DFT results

silicon-carbon-oxygen-hydrogen glass (17 at.% Si, 27 at.% C, 6 at.% O and 50 at.% H, 2.084 g/cc) by r2SCAN (remark: a learned potential made the glass) => static dielectric constant 5.35
Ba-doped GeO2 glass (10 cation % Ba) by r2SCAN (remark: a learned potential made the glass) => static dielectric constant 7.04
germanium-arsenic-selenium glass (5 at.% Ge, 27 at.% As and 68 at.% Se) by r2SCAN (remark: a learned potential made the glass) => static dielectric constant 9.18
B-Si-Ge-O glass (cation ratio B:Si:Ge = 62:22:16) by r2SCAN (remark: a learned potential made the glass) => static dielectric constant 3.77
Si27.8La7.3Zr5.2O25.1N34.6 glass by r2SCAN (remark: a learned potential made the glass) => static dielectric constant 13.1
Ta-Ti-Bi-O glass (cation ratio Ta:Ti:Bi = 50:44:6) by r2SCAN (remark: a learned potential made the glass) => static dielectric constant 22.0
B-doped SiO2 glass (19 cation % B) by r2SCAN (remark: a learned potential made the glass) => static dielectric constant 3.59
In-Si-W-O glass (cation ratio In:Si:W = 52:28:20) by r2SCAN (remark: a learned potential made the glass) => static dielectric constant 11.6
Si-K-Al-B-O glass (cation ratio Si:K:Al:B = 59:21:10:10) by r2SCAN (remark: a learned potential made the glass) => static dielectric constant 5.38
Ti-Nb-O glass (cation ratio Ti:Nb = 68:32) by r2SCAN (remark: a learned potential made the glass) => static dielectric constant 28.3
Si-K-Mg-O glass (cation ratio Si:K:Mg = 59:30:11) by r2SCAN (remark: a learned potential made the glass) => static dielectric constant 6.05
amorphous Al88Si12 oxide by r2SCAN (remark: a learned potential made the glass) => static dielectric constant 7.66
amorphous As25Sb25Se50 by r2SCAN (remark: a learned potential made the glass) => static dielectric constant 20.6
Zn-Si-Ga-O glass (cation ratio Zn:Si:Ga = 55:30:15) by r2SCAN (remark: a learned potential made the glass) => static dielectric constant 9.03
Si-Ge-B-O glass (cation ratio Si:Ge:B = 70:18:12) by r2SCAN (remark: a learned potential made the glass) => static dielectric constant 4.14
Hf22.7Sc10.3Al8.3O29.3N29.3 glass by r2SCAN (remark: a learned potential made the glass) => static dielectric constant 20.5
HZO glass (Hf:Zr = 82:18) by r2SCAN (remark: a learned potential made the glass) => static dielectric constant 21.5
Si-B-Al-O glass (cation ratio Si:B:Al = 50:45:5) by r2SCAN (remark: a learned potential made the glass) => static dielectric constant 3.79
Si20.3B11.4La6.9Y2O35.6N23.7 glass by r2SCAN (remark: a learned potential made the glass) => static dielectric constant 9.44
Zr-Ti-Bi-O glass (cation ratio Zr:Ti:Bi = 56:33:11) by r2SCAN (remark: a learned potential made the glass) => static dielectric constant 25.2
Al19.7Si12.3B9O41.9N17.1 glass by r2SCAN (remark: a learned potential made the glass) => static dielectric constant 7.66
La-Hf-Zr-Te-O glass (cation ratio La:Hf:Zr:Te = 59:31:5:5) by r2SCAN (remark: a learned potential made the glass) => static dielectric constant 23.3
Si0.34C0.3N0.36:H glass (50 at.% H, 1.943 g/cc) by r2SCAN (remark: a learned potential made the glass) => static dielectric constant 5.13
amorphous Si51B34P15 oxide by r2SCAN (remark: a learned potential made the glass) => static dielectric constant 4.02
amorphous Si61Y39 oxynitride with 50% N by r2SCAN (remark: a learned potential made the glass) => static dielectric constant 12.2
germanium-tellurium-sulfur glass (20 at.% Ge, 45 at.% Te and 35 at.% S) by r2SCAN (remark: a learned potential made the glass) => static dielectric constant 16.2
amorphous Ga29Ge29In29Zn13 oxide by r2SCAN (remark: a learned potential made the glass) => static dielectric constant 10.8
silicon-tellurium-sulfur glass (32 at.% Si, 50 at.% Te and 18 at.% S) by r2SCAN (remark: a learned potential made the glass) => static dielectric constant 9.07
Si-Y-Al-O glass (cation ratio Si:Y:Al = 38:37:25) by r2SCAN (remark: a learned potential made the glass) => static dielectric constant 9.74
Zn-Ge-W-Sn-O glass (cation ratio Zn:Ge:W:Sn = 44:30:20:6) by r2SCAN (remark: a learned potential made the glass) => static dielectric constant 10.6
amorphous Si49C33N18 at 2.847 g/cm³ by r2SCAN (remark: a learned potential made the glass) => static dielectric constant 11.0
tin-germanium-arsenic-tellurium glass (15 at.% Sn, 20 at.% Ge, 30 at.% As and 35 at.% Te) by r2SCAN (remark: a learned potential made the glass) => static dielectric constant 31.6